| crystal | system | functional | remark | result |
|---|---|---|---|---|
| Ti–O scission reaction between HCl and a water-solvated titanium silicate cluster (Ti(OSiH3)2(OH)-OSiH3) | 3 additional explicit water molecules, 1 M preassociated etchant, incoming ligand binds to the metal first | ωB97M-V/C-PCM//B3LYP-D4 | this method missed its lab check; the change with temperature is unreliable; the metal has fewer neighbors than in many solids, so may react far more easily than its film; the metal may hold too few waters; ωB97M-V's barriers on metals are below measured ones; forms with a further bridge, which can be much lower, were left out | log10 k (Eyring, per bond, k in s⁻¹, 80 °C, 1 M preassociated etchant) 3.6 |
| wurtzite beryllium oxide | complex formed by fluorine incorporated on the oxygen sublattice and an oxygen vacancy, lowest-energy configuration for each charge state | DD-r2SCAN | not checked against measurements | V_rel (q = +1, E_F = VBM) 0.1 Å³; V_rel (q = +1, E_F = CBM) 8.3 Å³; strain derivative of the defect formation energy, dE_f/dε, for biaxial tension in the (001) plane, q = +1, E_F at the VBM 68 meV/%; minimum ∂E_form/∂ε over orientations, uniaxial tension along [100] with lateral relaxation, charge state +1, Fermi level at E_v 18 meV/%; maximum strain derivative of the defect formation energy over orientations, uniaxial tension along [100], charge state +1, Fermi level at the VBM 29 meV/% |
| the gas-phase protolysis MoI4 + CH3OH → Mo(CH3O)I3 + HI | - | r2SCAN-D4//ωB97X-D3(BJ) | the same calculation in ωB97M-V missed its lab check on activation energies | enthalpy of activation at 298 K (triplet pathway, from separated reactants) 24.2 kJ mol⁻¹ |
| fluorite calcium fluoride | strontium incorporated on the calcium sublattice | r2SCAN with HSE06 band edges | - | sole stable charge state 0.00 e |